Q: What does ωB97X-D3(BJ) give for gaseous Co(NMe2)⁺ (quartet, cation of: (dimethylamido)cobalt)?
A: The zero point energy (ZPE) is 2.206 eV.

Task: estimate the scalar-relativistic r2SCAN result for the Cl + Pb system (two neutral atoms in free space) (best candidate found for the electronic ground state).
Answer: energy of the HOMO with the atoms 0.7 Å apart -2.66 eV, energy of the HOMO with the atoms 0.8 Å apart -2.58 eV, energy of the HOMO with the atoms 0.9 Å apart -2.61 eV, energy of the HOMO with the atoms 1 Å apart -2.68 eV, energy of the HOMO with the atoms 1.1 Å apart -2.78 eV and energy of the HOMO with the atoms 1.2 Å apart -2.86 eV

Q: What does PBE0-D3(BJ)//ωB97X-D3(BJ) give for the SiI2 + I⁻ channel of DEA to gaseous SiI3 (remark: not checked against measurements)?
A: The thermochemical threshold at 0 K is -1.20 eV.

Q: What does HSE06 on r2SCAN geometries give for an H atom (of a hydroxyl; nearest O at 0.974 and 2.02 Å; its O has Ga at 2.02 Å (which has 5 O), Zn at 2.07 Å (5 O), In at 2.23 Å (5 O)) at interstitial H (charge +1; as a hydroxyl; nearest metals Zn at 2.6 Å, Ga at 2.7 Å, In at 2.7 Å, Zn at 2.7 Å and Zn at 2.8 Å) in melt-quenched amorphous InGaZnO4 (quench rate 270 K/ps) (remark: such values missed their lab check, which had only other elements; a learned potential made the glass)?
A: The ²H quadrupole coupling C_Q (eQV_zz/h) is 0.273 MHz and the asymmetry η_Q of the quadrupole coupling tensor is 0.00.

Task: estimate the PBEsol ΔSCF on r2SCAN+rVV10 geometries result for an N atom (in C8H20N2Si; bonded to 2 C and Si, and to Ru of the surface) of reacted SiH2(NEt2)2 (split into C8H20N2Si (on Ru) and 2 × H (on Ru)) on pristine Ru(0001) (0.63 nm⁻² coverage) (remark: its lab check passed, but had no case like this; other products may be lower).
Answer: binding energy of the N 1s photoemission line (zero at the Fermi level, calibrated using one measured line) 398.96 eV

Task: estimate the optB88-vdW//rev-vdW-DF2 result for Rh(211) with adsorbed Rh(CH2CHCH2)(CH2CHCH) (remark: the same calculation in rev-vdW-DF2 missed its lab check).
Answer: E_form (ref. Rh(s), CH4(g), H2(g)) 4.02 eV

Q: What does ωB97M-V/SMD//B3LYP-D4 give for the fifth transition state in the aqueous cleavage of the Ge-Sn bond of GeF3-SnH3 (a cluster model of GeSn) by HF (3 further explicit waters, etchant at 1 mol/L, associative path; at this point: H transfer)?
A: The intrinsic atomic orbital (IAO) charge on the Ge center is 1.94 e and the IAO charge q(Sn) of the leaving atom is 0.15 e.

Q: What does ωB97X-D3(BJ) give for gaseous InCl3(OMe2)⁻ (doublet, anion of: trichloro(dimethyl ether)indium)?
A: The ∠(Cl–In–O)_max is 82 °.

Task: estimate the HSE06 on r2SCAN geometries result for a Ga atom (bonded to 4 O; 3.53 Å from the defect) at an O vacancy (charge 0; the missing O was bonded to 2 In, 1 Ga and 1 Zn; nearest metals Ga at 1.7 Å, Zn at 1.7 Å, In at 2.5 Å, In at 3.0 Å and Ga at 3.5 Å) in amorphous In-Ga-Zn oxide (In:Ga:Zn = 5:1:3) (remark: such values missed their lab check; a learned potential made the glass).
Answer: ⁷¹Ga quadrupole coupling constant (C_Q) -20.5 MHz

Q: What does ωB97M-V//ωB97X-D3(BJ) give for the gas-phase dissociation SnH3(iPr) → SnH2(iPr) + H (remark: not checked against measurements)?
A: The bond dissociation energy at 0 K is 3.21 eV.

Q: What does harmonic transition-state theory on r2SCAN+rVV10//rev-vdW-DF2 give for the Al(CH3)2I* → Al(CH3)I* + CH3* step on the Al-terminated (110) facet of γ-TiAl (remark: the same calculation in rev-vdW-DF2 missed its lab check on barriers; the slab's lower magnetic state isn't used; a reactant or product has no intact minimum)?
A: The log10(k_rev/s⁻¹) at 300 °C, per site at unit coverages is 12.0.

Task: estimate the r2SCAN ΔSCF result for S incorporated on the N sublattice in BN (space group F-43m) (charge +1, atom: N with 4 B at 1.53 to 1.58 Å, 2.6 Å from the defect) (remark: such values missed their lab check).
Answer: N 1s core-level shift (CLS) referenced to the ideal bulk crystal 0.78 eV, initial-state term of ΔE_B(N 1s) (defective minus perfect crystal) 0.84 eV and screening contribution to the N 1s binding-energy shift with respect to the pristine crystal -0.06 eV

Task: estimate the RPBE result for an isolated Ru adatom on one Zn layer pseudomorphic with Cu(100) (remark: not checked against measurements; the adatom is metastable, as it's lower once it enters or rearranges the surface; the adatom is partly embedded, or the surface buckles under it; functionals disagree on its spin; the added element's arrangement is assumed).
Answer: hopping barrier along the easiest diffusion direction 0.468 eV and exchange diffusion barrier with a surface atom 0.449 eV

Task: estimate the r2SCAN on r2SCAN+rVV10 geometries result for an N atom (bonded to 3 C; one of 2 alike) of intact adsorbed 1,3-dimethylimidazol-2-ylidene on hydrogen-passivated Si0.5Ge0.5(100)-2×1 surface (one H on each dimer atom) (0.82 nm⁻² coverage) (remark: one random arrangement of the alloy; at best metastable, as a reacted form is lower; a bond of the surface opens; less sure, as electrons probably drifted into a level that the hole pulls down).
Answer: Bader charge on core-ionised N, counting the hole's positive charge -1.21 e and adsorbate Bader electron gain in the core-hole state (overstates charge transfer) 0.39

Q: What does CCSD(T)//ωB97X-D3(BJ) give for gas-phase Br⁺ formation via e⁻ + GaBr → Ga + Br⁺ + 2e⁻ (remark: not checked against measurements)?
A: The thermochemical threshold at 0 K is 15.79 eV.

Task: estimate the transition-state theory on rev-vdW-DF2//r2SCAN+rVV10 result for the reaction [C4H9S]* + MoO2Cl2 → Cl* + [C4H9S]MoO2Cl at a full inhibitor layer of butanethiol (bound by BuSH + OH* → C4H9S* + H2O; 2.7 per nm²), less one molecule per cell, on non-crystalline TiO2 with 4.1 surface OH groups per square nanometer (surface cell area 1.46 nm², p = 10 Pa) (remark: not checked against measurements; no saddle was found; one patch of a glass that a learned potential made; the products lie above the transition state; with estimated vibrations).
Answer: base-10 logarithm of the reactive sticking coefficient, 400 °C 0.0